Simulation summary

[PBEsol] B1 ScP: Poisson's ratio (Voigt–Reuss–Hill average) = 0.238, longitudinal sound speed in the polycrystalline material = 7.446 km/s, transverse sound velocity v_t of the polycrystalline aggregate = 4.365 km/s, elastic Debye temperature θ_D = 548.5 K